DFT results

r²SCAN predicts that Nb1 Pt1 Ti2 (space group P42/mmc) has a D(E_F) of 0.65 per eV per atom.

r²SCAN gives Rh2PdSn (space group P4/mmm) a D(E_F) of 0.87 per eV per atom.